Calculated properties

O-covered Ir(111) (0.25 ML, fcc sites, 2×2), Br atom (in Br2Si; bonded to Si) of reacted SiBr4 (split into Br2Si (on Ir and O) and 2 × Br (on Ir)), adsorbate coverage of 0.98 per nm² by r2SCAN on r2SCAN+rVV10 geometries (remark: other products may be lower) -> atoms-in-molecules (AIM) charge on Br in the ground state -0.65 e, final-state partial charge on Br from Bader analysis, including the charge of the core hole 0.00 e, Bader electrons gained by the adsorbate upon core-hole creation (overestimates the charge transfer) 0.86